Zn0.67Mg0.33O (wurtzite), Si content 4.17% of cation sites, compensating cation vacancies 4.17% of cation sites (zero stress, one Zn28Mg16Si2O48 special quasirandom structure (SQS)) was studied in GGA-PBEsol (remark: not checked against measurements), where its piezoelectric coupling coefficient kt^2 equals 13.3 %. wz-GaN alloyed with As at an anion fraction of 4.17% (no applied stress or strain, modeled with a Ga48N46As2 cell) was studied in HSE (remark: not checked against measurements), where its piezoelectric coupling coefficient kt^2 equals 1.5 %. wurtzite ZnO with Na on 25% of the cation sites and Al on 25% of the cation sites (stress-free, one quasi-random Zn24Na12Al12O48 cell) was studied in r2SCAN+rVV10 (remark: not checked against measurements), where its piezoelectric coupling coefficient kt^2 equals 13.0 %.